DFT results

With PBEsol, we obtain for H atom adsorption on the (110) surface of tungsten (W) (space group Im-3m) (surface: vicinal (5 4 -1), unreconstructed, step direction: [1-11], terrace width: 11.6 Å, coverage: 1 H per 8.2 Å of step, site: terrace center, W neighbors: 3 (terrace)) a perpendicular distance d⊥ above the bulk-terminated terrace of 1.02 Å and a shortest hydrogen-tungsten distance of 1.92 Å.